Calculated properties

- magnesium mercury zinc selenide (Mg2HgZn2Se5) [I-4m2, No. 119]: HSEsol calculated energy band gap 1.76 eV
- Cs2Na3Br5 [C2/m]: WC calculated energy band gap 4.02 eV
- Mg-Sc-Au-In compound MgSc2Au4In [R-3m, No. 166], (11-20) surface plane, film thickness 9.4 Å: DFT-HSE06 calculated energy band gap 0.00 eV
- hafnium tin selenide (HfSn2Se6) [P-31m, No. 162], freestanding sheet, 3-layer: HSE06+D3 calculated energy band gap 1.12 eV
- Pd-Ni-Al compound Pd6NiAl2, slab model of the (001) surface, film thickness ca. 12 Å, Miller indices {110} in the underlying tetragonal lattice, Ga substitution at the outermost Al positions: DFT-HSE06 calculated energy band gap 0.00 eV
- Zn4Cd2S3Se3 [Cm, No. 8]: WC calculated energy band gap 0.95 eV
- Sr-Cu-Ag-Zn compound Sr3Cu2AgZn3 [P-62c, No. 190]: HSE12s calculated energy band gap 0.00 eV
- AgLaSeTe [R-3m, No. 166], (11-20) surface plane, film thickness 11.8 Å: HISS calculated energy band gap 2.52 eV